DFT results

- CsBiSiS4 (P21/c), (010) surface: DFT (r2SCAN) surface energy per unit area 0.19 J/m2
- Cu17Ag23(01-2) surface (P1, No. 1): RPBE surface energy per unit area 0.75 J/m2
- La4PbSb2(312) surface (I-42d, No. 122): r2SCAN+rVV10 surface energy per unit area 1.00 J/m2
- Cu2PS4(112) surface (I-4, No. 82): DFT (r2SCAN) surface energy per unit area 0.40 J/m2
- NdMn4Si2(100) surface (P42/mnm, No. 136): DFT (r2SCAN) surface energy per unit area 1.81 J/m2
- PdIrO4(10-2) surface (P2/m, No. 10): DFT (r2SCAN) surface energy per unit area 1.33 J/m2
- diplatinum silicide (Pt2Si) (I4/mmm, No. 139), (112) facet: r2SCAN+rVV10 surface energy per unit area 1.84 J/m2
- CeRuAl(101) surface (Pnma, No. 62): DFT (r2SCAN) surface energy per unit area 1.38 J/m2
- BaLa17Sc6O36(101) surface (P1, No. 1): DFT (r2SCAN) surface energy per unit area 0.97 J/m2
- Ti2NbZn(101) surface (I4/mmm, No. 139): DFT (r2SCAN) surface energy per unit area 2.06 J/m2
- Li2BaAs (P4/nmm), (100) surface: r2SCAN+rVV10 surface energy per unit area 0.60 J/m2
- Cs16CaHg7I8Br24(010) surface (Cm, No. 8): DFT (r2SCAN) surface energy per unit area 0.09 J/m2
- inverse spinel magnesium orthostannate(110) surface (Imma, No. 74): DFT (r2SCAN) (remark: may be polar) surface energy per unit area 1.91 J/m2
- ordered BeGe0.5Si0.5N2(032) surface (Pc, No. 7): DFT (r2SCAN) (remark: may be polar) surface energy per unit area 2.43 J/m2
- Ca2CrNbO6 (P21/c), (010) surface: DFT (PBEsol) surface energy per unit area 1.43 J/m2
- MnNi2 (P4/mmm), (100) surface: DFT (r2SCAN) surface energy per unit area 2.35 J/m2